Simulation summary

A surface Cu atom (bonded to 9 Cu, and to Sn of the adsorbate; level with the adsorbate-free surface's top heavy atom; one of 3 alike) beside reacted SnH4 (split into H2Sn (on Cu) and 2 × H (on Cu)) on clean Cu(111) (adsorption density 1.14 nm⁻²) was studied in RPBE ΔSCF on r2SCAN+rVV10 geometries (remark: its lab check passed, but had no case like this; other products may be lower), where its Cu 2p3/2 BE (vs. EF, one-point calibration to experiment) equals 932.83 eV and its Cu 2p3/2 chemical shift referenced to the substrate's own Cu 2p3/2 line equals 0.02 eV.
Within rev-vdW-DF2, Rh_4 on hydroxylated monoclinic HfO2(-111) (2.3 terminal, 2.3 bridging OH per nm²) (non-reacted adsorption configuration) (remark: the same calculation in r2SCAN+rVV10 missed its lab check; rests on an intact structure that is metastable against reacting with the surface; the flat form isn't level) is found to have an E(heaped or upright) − E(flat-lying) of -0.96 eV.
Within DFT-HSE06, Ge on Y's site next to interstitial H in cubic Y2O3 (Ia-3) (charge -1, spin 1/2, on the Y site with 6 O at a mean 2.28 Å, about C1 symmetry, nucleus: O with 3 Y at 2.19 to 2.21 Å, 3.01 Å from the atom with the most spin) (remark: this charge is never the stable one) is found to have a ¹⁷O A-tensor eigenvalue of smallest magnitude of -5.05 MHz, a ¹⁷O A-tensor eigenvalue of intermediate magnitude of -5.35 MHz, a largest-magnitude principal value of the ¹⁷O hyperfine tensor of -12.5 MHz and a core correction A1c to the ¹⁷O Fermi-contact hyperfine coupling of 1.67 MHz.
the Mo(110)/wz-Al0.67Sc0.33N(0001)/Mo(110) heterostructure under short-circuit conditions (8 cation planes thick, ordered alloy with zigzag chains of the rarer cation, bcc Mo strained to fit the film, abrupt single-domain model, with Ta in place of the metal of the electrode's first plane at its top interface, polarized away from the top interface) was studied in TASK on r2SCAN+rVV10 geometries (remark: not checked against measurements), where its through-thickness electric field in the film (positive along P, negative against it) equals 4.6 MV/cm.
The reaction NH3(g) + Cl* → NH2* + HCl(g) (exchange with a surface group; the molecule's H atom bonds to the surface group's Cl atom, and the rest of the molecule stays on the surface) at a surface In atom on otherwise unpassivated InN(11-20) surface (N-H at a neighbouring site, 1.40 nm² periodic surface cell) was studied in HSE06-D3(BJ)//r2SCAN+rVV10 (remark: not checked against measurements; the reference surface relaxed to a lower form; the surface rearranged as it relaxed), where its ΔE_ads before reaction (negative if bound) equals -1.76 eV and its overall reaction energy, from separated reactants to separated products equals 1.41 eV.
thermal ALD Ru on Ru(10-11), pulse sequence Ru(C5H5)(CO)2(C2H5) → O2 (doses: 10 Pa for 2 s then 100 Pa for 10 s, with 5 s purges) was studied in a mean-field microkinetic model on optB88-vdW//rev-vdW-DF2 (worse than guessing on published processes) (remark: this model missed its lab check; the model has no sink for the precursor's carbon, so any that stays limits growth; saturation is unsure, as dense layers rebuild the surface; no growth of Ru, with solid RuO2 favoured; that may be false, as this functional puts deposition too far uphill), where its net Ru GPC at 100 °C equals 0.0059 atoms/nm².
the reaction Cu(dmap)2* → Cu(CH3N(CH3)CH2C(CH3)O)(dmap)* + H* on Al-terminated θ-CuAl2(001) precovered with 5.5 C2H5 per nm², dmap being 1-dimethylamino-2-propoxide (1.83 nm² cell, dmap: 1-dimethylamino-2-propoxide) was studied in harmonic transition-state theory on RPBE//rev-vdW-DF2 (remark: the surface itself rearranges; the layer rearranges into a higher form than its reference, and a lower one may exist; an adsorbed state may be short-lived; it may split as it lands; may be too fast, as any rise to the separated fragments isn't counted; the reactant is unbound in this method, so this means little), where its log10(k1/s⁻¹), forward step, T = 200 °C equals -8.2, its log10(k1/s⁻¹), forward step, T = 300 °C equals -4.4 and its log10(k1/s⁻¹), forward step, T = 400 °C equals -1.7.
Within DFT-HSE06, an arsenic interstitial (As_{i}) in rhombohedral bismuth(III) telluride (R-3m, no. 166) (Δμi = 0 for all elements, relative to the elemental phases) (remark: a lower state may be missing; not checked against measurements) is found to have a formation energy for EF in the middle of the band gap of 1.70 eV and a formation energy at the VBM for charge state +3 of 0.40 eV.
perovskite CaTiO3 with 1 C for Ti in 8 formula units (stress-free, space group P1, pseudocubic axes a ≤ b ≤ c, single domain at 0 K and fixed strain) was studied in DFT-PBEsol (remark: the same calculation in r2SCAN+rVV10 missed its lab check; the cell is polar, so this may be a frozen ferroelectric's response; r2SCAN+rVV10 overestimates undoped CaTiO3's permittivity), where its minimum principal static relative permittivity equals 80.2, its middle principal value of the diagonalised static permittivity tensor equals 96.0 and its max. principal static k-value equals 114.
Within rev-vdW-DF2, the band of the bend of CH bonded to two C and Ru (the 6th highest in wavenumber of 7 such; 2 modes per cell) at the reacting site after the step Ru(chd)(CO)3 → Ru(chd)(CO)2* + CO (chd = 1,3-cyclohexadiene) on β-Si3N4(0001) surface terminated with 6.0 NH2 and 6.0 NH per nm² (supercell cross-section 1.5 nm²) (remark: such values missed their lab check in r2SCAN+rVV10; the product may have lower forms) is found to have an intensity-weighted harmonic frequency ΣI_iω_i/ΣI_i of 907 1/cm.
Within PBEsol on HSE06 geometries, a rhodium atom occupying a gallium lattice site (Rh_{Ga}) in beta-gallia (charge +2, spin 1, on the Ga site with 6 O at a mean 2.00 Å, about Cs symmetry, nucleus: O with 1 Rh at 1.91 Å and 2 Ga at 1.91 to 2.05 Å, 1.91 Å from the atom with the most spin, mean of 2 alike) is found to have an a_iso(¹⁷O) of -6.76 MHz, a uniaxial hyperfine constant b of the oxygen-17 nucleus (A∥ = a + 2b) of -17.0 MHz, a ¹⁷O nuclear quadrupole coupling e²Qq/h of -4.15 MHz and a spin density integrated over the atom's Voronoi cell of 0.214 electrons.
Within ωB97M-V//ωB97X-D3(BJ), the gas-phase dissociative electron attachment e⁻ + PH(NEtMe)2 → PH(NEtMe) + NEtMe⁻ (remark: not checked against measurements) is found to have a thermochemical threshold Eth(0 K) of 2.29 eV.
Within harmonic transition-state theory on rev-vdW-DF2, the reaction Ru(C6H6)(chd)* → Ru(cyclo[CCHCHCHCHCH])(chd)* + H* on Al-terminated RuAl(100) precovered with 16.1 H per nm² (1.61 nm² cell, chd: 1,3-cyclohexadiene) (remark: this method missed its lab check on clean surfaces' barriers; the barrier may be too high, as the path starts above the reactants' lowest state; any barrier to entering the layer is left out; may be too fast, as any rise to the separated fragments isn't counted) is found to have a log10 of the probability of reaction per impinging gas molecule at 300 °C, provided the layer does not block it of -2.5.
the polar Pca2₁ phase of Hf0.5Zr0.5O2 with 12.5 cat.% Ti ((001) film, equibiaxial strain 0%, one SQS realization, cell contents Hf14Zr14Ti4O64) was studied in r2SCAN+rVV10, where its average anion off-centering along the polar direction, relative to the fluorite sites equals 0.274 Å.
Within PBEsol on HSE06 geometries, a platinum atom occupying a zirconium lattice site (Pt_{Zr}) in m-zirconium oxide (charge +1, spin 1/2, about C1 symmetry, nucleus: Pt with 6 O at 1.93 to 2.10 Å, part of the defect, 1.93 Å from the atom with the most spin) (remark: transition-metal guests' couplings missed their lab check; much of the isotropic part may be the PAW potential's error; the orbital term is left out, and may be large) is found to have a ¹⁹⁵Pt isotropic hyperfine constant of -523 MHz.
interstitial O near the interface of amorphous SiO2 on amorphous InGaZnO4 (model 2) (on the a-SiO2 side, 0.4 Å from interface 2, bonds: 2 O at charge +2, 1 Si and 2 Zn at charge -2) was studied in DFT-r2SCAN (remark: one site in one model; includes a wider rearrangement of the stack; the same calculation in HSE06 missed its lab check), where its (0/-1) charge transition level above the a-InGaZnO4 VBM equals 0.46 eV.
the third intermediate in the aqueous cleavage of the Si-O bond of Si(NH2)2(OH)-OSiH3 (a cluster model of silicon oxynitride) by HO2⁻ (keeping its O-O bond) (3 further explicit waters, etchant at 1 mol/L, associative path; at this point: adduct) was studied in ωB97M-V/SMD//B3LYP-D4, where its Si-O Wiberg bond order (bond to the leaving group) equals 0.54, its intrinsic atomic orbital (IAO) charge on the Si center equals 1.75 e and its leaving O atom charge (IAO) equals -1.04 e.
Within DFT-PBEsol, CaTiO3 (perovskite, 8 f.u. cell, 4 Sr in place of Ca, 4 Hf in place of Ti) (P1, one SQS, σij = 0) (remark: not checked against measurements) is found to have an ω_max(Γ) (optical modes, 40-atom cell, no LO-TO splitting) of 826 1/cm.
An aluminum atom occupying a hafnium lattice site (Al_{Hf}) in ordered Hf0.5Zr0.5O2 (Pc, no. 7) (polar orthorhombic phase, Hf and Zr in alternate (001) planes, charge -1, C1 symmetry, atom: the defect's Al, with 6 O as neighbours) was studied in PBEsol at r2SCAN's lattice, where its Einstein wavenumber ν̃_E in the stiffest direction with the remaining atoms held fixed (supercell of 96 sites, one k-point) equals 360 1/cm.
the aqueous equilibrium [La(C2H4NO2)(H2O)8]²⁺ ⇌ [La(C2H4NO2)(OH)(H2O)6]⁺ + H2O + H⁺ (ligand, in any protonation state: glycinate) was studied in ωB97M-V/SMD//B3LYP-D4 with 12 explicit outer waters (remark: this method missed its lab check; the method's mean absolute error on like measurements is 1.6 log units), where its pK_a at 25 °C equals 11.3 and its standard-state reaction Gibbs free energy (25 °C) equals 64.6 kJ/mol.
Within DFT-HSE06, a Si atom (bonded to 4 O at 1.59 to 1.77 Å; 3.9 Å from the defect's centre; 3.0 Å into the amorphous SiO2 from the interface) at an O vacancy (charge +2; 4.6 Å into the amorphous SiO2 from the interface) in a stack of SiO2 on 4H-SiC(1-100) (remark: one small model of the interface; atoms move off their sites) is found to have a ground-state IAO charge of Si of 1.84 e.
H interstitial in amorphous In-Ti-O (In:Ti = 5:1) (model 4 (155 atoms/cell), Fermi level at EC, reservoir ½H2) was studied in DFT-r2SCAN (remark: a learned potential made the glass; not checked against measurements; includes a lasting rearrangement of the glass), where its formation energy of a hydroxyl with two nearby trapped electrons at the most stable site in charge state -1 equals 0.23 eV.
Within optB88-vdW on rev-vdW-DF2 geometries, an ordered monolayer of the amine C12H27N (R-NH2 → RNH2*, R = dodecyl) on bare rutile SnO2(110) (remark: not checked against measurements; sensitive to the slab's thickness; a small difference, which magnifies errors) is found to have a reaction energy per additional molecule as coverage goes from 2.33 to 3.11 nm⁻² (negative if favourable) of -2.5 eV.
the V_Ga-H complex near the interface of coherently strained Al0.25Ga0.75N on GaN(0001) (4.2 Å into the Al0.25Ga0.75N from interface 1, the Ga face, (0001), of GaN against Al0.25Ga0.75N) was studied in DFT-HSE06 (remark: one site in one model), where its integrated spin density in charge state -2 equals 0.00 μ_B, its d_min of the H atom (bond to N, q = -2) equals 1.030 Å and its IAO partial charge on H (charge state -2) equals 0.34 e.